Within revPBE, NbTi3Si4 in Pmmm is found to have an average DOS within approximately ±0.4 eV of the Fermi level of 0.612 states/eV per atom.